## D03 TaW3, (111)-oriented surface, top layer half a layer of Ta, then W
DFT-r2SCAN results
workfunction: 3.94 eV

## Cu2MgO4 [I41/a], (211) surface, ending in O over O and MgO
DFT-r2SCAN results
workfunction: 6.02 eV

## ScNiSi3 [Cmmm], (010)-oriented surface, top layer 2 Si, then Ni
DFT-r2SCAN results
workfunction: 5.43 eV

## La2Cu2P3 [C2/m], (010)-oriented surface, top layer La2Cu2P3, then La2Cu2P3
DFT-r2SCAN results
workfunction: 3.52 eV

## polydymite (trinickel tetrasulfide), (111)-oriented surface, top layer half a layer of Ni, then S
DFT-r2SCAN results
workfunction: 5.65 eV

## ErAgPb [P-62m], (10-10) surface, ending in Pb over Er
DFT-r2SCAN results
workfunction: 4.23 eV

## Ba2PdO3 [Immm], (110)-oriented surface, top layer Ba2PdO2, then O
DFT-r2SCAN results
workfunction: 2.85 eV

## Ca3Pd2P4 [C2/m], (010)-oriented surface, top layer Ca3Pd2P4, then Ca3Pd2P4
DFT-r2SCAN results
workfunction: 3.33 eV